First-principles data

PdCs2S2 in Cmc21, (0 1 0) surface, d_slab = 12.5 Å by PBEsol => specific surface energy 0.42 J/m2
AlNi3 in Pmmn, (0 0 1) surface, d_slab = 12.8 Å by r²SCAN => specific surface energy 2.10 J/m2
InScSe2 in R3m, (11-20) surface, d_slab = 3.8 Å by SevenNet-0 (machine-learned potential) => specific surface energy 0.27 J/m2
SnNiAuIn in C2/m, (0 1 0) surface, d_slab = 10.3 Å by MACE-MPA-0 (machine-learned potential) => specific surface energy 0.78 J/m2
CsVSSe2 in P-1, (010) surface, 6.6 Å film by PET-OMat-S (machine-learned potential) => specific surface energy 0.12 J/m2
Pb2SeTe in Pmn21, (0 1 0) surface, d_slab = 12.6 Å by r²SCAN (remark: doubtful: the cell's symmetry or starting geometry may have kept it from a lower structure) => specific surface energy 0.19 J/m2
Rh2O3(II)-type Ga2O3, (1 0 0) surface, d_slab = 7.4 Å by PBEsol => specific surface energy 1.20 J/m2
Sc2TeSe in P63/mmc, (11-20) surface, 7.8 Å film by PET-OMat-S (machine-learned potential) => specific surface energy 0.74 J/m2
VW2GeSi5 in Fmm2, (100) surface, 9.0 Å film by HISS (remark: doubtful: it includes the strain energy of another functional's geometry) => specific surface energy 2.59 J/m2
WCoGe in P-62m, (10-10) surface, 20.7 Å film by PBEsol => specific surface energy 2.69 J/m2
Fe4Mo in I4/m, (1 1 0) surface, d_slab = 18.0 Å by EAM (force field) => specific surface energy 1.76 J/m2
La2NBi in P4/nmm, (100) surface, 4.8 Å film by PBEsol => specific surface energy 0.77 J/m2
Pt5Rh2Mo2 in C2/m, (1 0 0) surface, d_slab = 4.1 Å by PBEsol => specific surface energy 2.59 J/m2
RhPd4Zn5 in P4/mmm, (101) surface, 8.9 Å film by PET-OMAD-S (machine-learned potential) => specific surface energy 1.87 J/m2
C14 Mn2Nb, (10-10) surface, d_slab = 12.4 Å by SevenNet-l3i5 (machine-learned potential) => specific surface energy 2.22 J/m2
Zn3HgSTe3 in P3m1, (11-20) surface, d_slab = 10.6 Å by r2SCAN+D3(BJ)+SOC (remark: doubtful: it includes the strain energy of another functional's geometry) => specific surface energy 0.23 J/m2
YLaS3 in P21/m, (0 0 1) surface, d_slab = 15.6 Å by HSE06 => specific surface energy 0.62 J/m2
SnHfGe2O8 in Cmmm, (0 1 0) surface, d_slab = 9.9 Å by vdW-DF3-opt2 (remark: doubtful: it includes the strain energy of another functional's geometry) => specific surface energy 1.46 J/m2
Fe7Si in I4/mmm, (1 0 0) surface, d_slab = 7.9 Å by PET-OMat-S (machine-learned potential) => specific surface energy 2.37 J/m2
SnZn2Mg3 in P4/mmm, (1 1 0) surface, d_slab = 4.7 Å by HSE06 (remark: doubtful: it includes the strain energy of another functional's geometry) => specific surface energy 0.59 J/m2
Pd4W in I4/m, (0 0 1) surface, d_slab = 7.6 Å by r2SCAN+SOC (remark: doubtful: it includes the strain energy of another functional's geometry) => specific surface energy 2.26 J/m2
Mo2WTa3 in P4/mmm, (1 0 1) surface, d_slab = 9.1 Å by HSE06 (remark: doubtful: it includes the strain energy of another functional's geometry) => specific surface energy 3.41 J/m2
NiZr2Si2 in C2/m, (0 1 0) surface, d_slab = 7.7 Å by PBEsol => specific surface energy 2.53 J/m2
InRh2Fe in Fm-3m, (1 1 0) surface, d_slab = 4.4 Å by HSE12s (remark: doubtful: it includes the strain energy of another functional's geometry) => specific surface energy 1.70 J/m2
TiV2Cr in P4/mmm, (110) surface, 8.3 Å film by LDA (remark: doubtful: it includes the strain energy of another functional's geometry) => specific surface energy 2.46 J/m2
Zn4CoHf5 in P4/mmm, (1 1 0) surface, d_slab = 9.1 Å by PBEsol => specific surface energy 1.95 J/m2
InZrSc2 in I-4m2, (1 0 0) surface, d_slab = 8.7 Å by SCAN+rVV10 (remark: doubtful: it includes the strain energy of another functional's geometry) => specific surface energy 1.53 J/m2
Cs3BP2 in C2/c, (1 1 0) surface, d_slab = 19.8 Å by PBEsol => specific surface energy 0.19 J/m2
Zn2AgBO4 in I-42m, (1 0 0) surface, d_slab = 7.1 Å by MACE-MPA-0 (machine-learned potential) => specific surface energy 1.17 J/m2
Co2Ge3O8 in C2/m, (1 0 0) surface, d_slab = 9.5 Å by PBEsol => specific surface energy 0.54 J/m2
Ni2RhIr in I-4m2, (1 0 0) surface, d_slab = 7.2 Å by HSE06 (remark: doubtful: it includes the strain energy of another functional's geometry) => specific surface energy 2.69 J/m2
Mo4BSi in P4/mcc, (1 1 0) surface, d_slab = 8.1 Å by HSE06 (remark: doubtful: it includes the strain energy of another functional's geometry) => specific surface energy 3.00 J/m2